DFT results

We ran HSE06 ΔSCF on r²SCAN+rVV10 geometries on a surface Hf atom (bonded to 6 O and H; 1.6 Å below the adsorbate-free surface's top heavy atom) beside the adsorbed product of the step O-Hf(NEtMe)3* → O-HfH(NEtMe)2* + MeN=CHMe (earlier: Hf(NEtMe)4 binds at O-H and loses NEtMe as HNEtMe) on hydroxylated m-HfO2(-111) with terminal and bridging OH coverages of 2.3 and 2.3 nm⁻² (areal coverage of 0.76 per square nanometer) (remark: its lab check passed, but had no case like this; its calibration, in a metal, may not carry over; the product may have lower forms; less sure for a transition metal in a compound) and found that its core-level Hf 4f7/2 binding energy (from the vacuum level of the adsorbate-free surface, calibrated to one measured line) is 21.29 eV. We ran r²SCAN on Si at the Ru/TiN coincidence phase boundary, (0001) plane of Ru against the N-terminated (111) plane of TiN (one solute atom per 1.01 nm², with TiN strained 0.3% and 0.3% to fit a 16:13 surface-cell match at 13.9° rotation) (remark: not checked against measurements; an idealized interface, with no sites tried inside the TiN) and found that its free-surface segregation energy from a substitutional site in bulk Ru (negative if bound) (solute on the Ru fracture surface) is -1.13 eV. When the reaction CH2N(CH2)CHC* → CH2N(CH)CHC* + H* on Ni-terminated δ-Ni2Si(100) (axes b < a < c) is calculated with r²SCAN+rVV10//rev-vdW-DF2 (remark: not checked against measurements), the reaction energy (each species adsorbed separately) is 0.57 eV. When the Cd–La pair (neutral atoms, isolated) (lowest state found, impact parameter b = 0, vs. Ecm) is calculated with scalar-relativistic Hartree-Fock (remark: not checked against measurements), the distance of closest approach (at 1 eV) is 2.677 Å, the distance of closest approach (at 3 eV) is 2.349 Å, the distance of closest approach (at 10 eV) is 1.956 Å, the distance of closest approach (at 30 eV) is 1.600 Å, the distance of closest approach (at 100 eV) is 1.259 Å and the distance of closest approach (at 300 eV) is 0.997 Å.